With GGA-PBEsol, we obtain for orthorhombic Al4CuPdSc2 (No. 38) a mean atomic volume of 16.5 A^3/atom.

Calculations on Pb substituting for Si (next to 4 Ge) in Sn3Ge8Si3 (P1) (1 in 6) with LDA yield a substitution energy of 0.39 eV.

Calculations on the trigonal Al2C2MnMo3 (11-20) surface (No. 156) (7.4 Å film) with r²SCAN yield a magnetic moment per atom of 0.36 μB/atom.

Calculations on the (001) surface of NaO2 (Pa-3) (10.9 Å film) with GGA-PBEsol yield a work function of 4.28 eV.

Calculations on the point defect Cl_N in cubic BC4CuN4 (No. 215) (1 in 16) with GGA-PBEsol yield a net μ_spin per cell of 2 μ_B and a maximum local spin moment of 0.798 μ_B.

Calculations on a neutral Nb-on-Si antisite (site 1 of 3) in NbTi2Si3C6 (P3m1) (48-atom cell, from the pure elements) with r2SCAN+SOC yield a formation energy of 0.61 eV.

With PET-OMat-S (machine-learned potential), we obtain for Ca4Ir4Ru3Au (P2/m) a Voigt–Reuss–Hill shear modulus of 45.52 GPa, a Young's modulus (Voigt–Reuss–Hill average) of 122.9 GPa, a highest zone-center phonon frequency of the computed cell of 234.6 cm-1, a ν_VRH of 0.350, a v_L (polycrystal) of 4.293 km/s and a polycrystalline shear wave velocity of 2.060 km/s.

With r2SCAN+rVV10, we obtain for the point defect Zn_Li in orthorhombic K2LiSb (No. 63) (1 in 8) (remark: doubtful) a net μ_spin per cell of 0.500 μ_B and a maximum local spin moment of 0.048 μ_B.

Calculations on a neutral Sn vacancy in Sc5Sn3 (P63/mcm) (32-atom cell) with r²SCAN yield an average outward displacement of the defect's nearest neighbors of -0.008 Å and a max. displacement of host atoms of 0.108 Å.

Calculations on the point defect I_S in monoclinic Ag2HgS2SnTe2 (No. 5) (1 in 8) with r²SCAN yield a unit-cell edge length a of 13.94 Å, a unit-cell edge length b of 6.163 Å, a lattice constant c of 6.166 Å, a ⟨d_NN⟩ (dopant site, 4-fold coordination) of 3.045 Å and a relative change in volume per atom of 3.379 %.

With HSE, we obtain for the tetragonal AlNaPo2 (101) surface (No. 140) (10.7 Å film) (remark: doubtful: it includes the strain energy of another functional's geometry) a surface energy of 0.35 J m-2.

With GGA-PBEsol, we obtain for SrIn2Bi (Pmmn) a mean atomic volume of 30.6 A^3/atom.